According to r2SCAN molecular dynamics, the recoil ejection of SiF2 from the surface of α-quartz SiO2(0001) with 9.7 F per nm² (kick along the outward normal to the group SiF2 as a whole, which has 2 Si-O bonds to the surface and whose Si lies 1.29 Å below the highest atom, 1.44 nm² cell at 0 K, one trajectory after a recoil of 17.83 eV) (remark: may be off, as the trajectory didn't conserve energy well) has a kinetic energy of the SiF2 along the normal (at 7.5 fs) of 15.13 eV, a kinetic energy of the SiF2 along the normal (at 16.46 fs) of 10.20 eV, a kinetic energy of the SiF2 along the normal (at 26.15 fs) of 5.85 eV, a kinetic energy of the SiF2 along the normal (at 42.21 fs) of 1.57 eV, a kinetic energy of the SiF2 along the normal (at 79.44 fs) of 0.30 eV and a kinetic energy of the SiF2 along the normal (at 157.06 fs) of 0.12 eV.